First-principles data

* hafnium cobalt nitride (Hf$_2$CoN) [Cmcm, no. 63]: PBEsol+DMFT largest lasting moment of a d shell in the paramagnet 0.289 μB, largest instantaneous moment of a d shell 1.457 μB, mass enhancement of the quasiparticles 1.294
* TiAg intermetallic [Pmma, no. 51]: PBEsol+DMFT largest lasting moment of a d shell in the paramagnet 0.660 μB, largest instantaneous moment of a d shell 1.794 μB, mass enhancement of the quasiparticles 1.635
* Heusler TiRu$_2$Sn [Fm$\bar{3}$m, no. 225]: PBEsol+DMFT largest lasting moment of a d shell in the paramagnet 0.020 μB, largest instantaneous moment of a d shell 1.506 μB
* YNiZn$_4$ intermetallic [R3m, no. 160], constrained to the YPdZn$_4$ lattice: PBEsol+DMFT largest lasting moment of a d shell in the paramagnet 0.055 μB, largest instantaneous moment of a d shell 0.938 μB, mass enhancement of the quasiparticles 1.078
* titanium hafnium antimonide (Ti$_2$HfSb) [P4/mmm, no. 123]: PBEsol+DMFT largest lasting moment of a d shell in the paramagnet 0.186 μB, largest instantaneous moment of a d shell 1.664 μB, mass enhancement of the quasiparticles 1.153
* MgMnCo$_2$ intermetallic [P4/mmm, no. 123], (001)-plane biaxial strain: -2.25%, cell clamped out of plane: PBEsol+DMFT largest lasting moment of a d shell in the paramagnet 2.618 μB, largest instantaneous moment of a d shell 3.026 μB
* CoAu$_2$CuSn$_2$ intermetallic [Immm, no. 71], +1.5% strain applied along the [100] axis: PBEsol+DMFT (remark: not the ground state) largest lasting moment of a d shell in the paramagnet 0.633 μB, largest instantaneous moment of a d shell 1.497 μB, mass enhancement of the quasiparticles 1.712
* NbSiAs [P4/nmm, no. 129], ε$_{biax}$ = -3% in the (110) plane: PBEsol+DMFT largest lasting moment of a d shell in the paramagnet 0.027 μB, largest instantaneous moment of a d shell 1.696 μB, mass enhancement of the quasiparticles 1.048
* potassium bismuth ruthenium oxide (K$_2$BiRuO$_6$) [Fm$\bar{3}$m, no. 225]: PBEsol+DMFT largest lasting moment of a d shell in the paramagnet 1.347 μB, largest instantaneous moment of a d shell 2.056 μB
* Sc$_3$CoIn$_2$ intermetallic [P4/mmm, no. 123], ε$_{biax}$ = -1.2% in the (110) plane: PBEsol+DMFT largest lasting moment of a d shell in the paramagnet 0.513 μB, largest instantaneous moment of a d shell 1.488 μB, mass enhancement of the quasiparticles 1.323
* MnFeSn$_2$ intermetallic [Fm$\bar{3}$m, no. 225]: PBEsol+DMFT largest lasting moment of a d shell in the paramagnet 3.376 μB, largest instantaneous moment of a d shell 3.535 μB
* Ta10VCr [C2/m]: PBEsol+DMFT largest lasting moment of a d shell in the paramagnet 0.521 μB, largest instantaneous moment of a d shell 1.971 μB, mass enhancement of the quasiparticles 1.103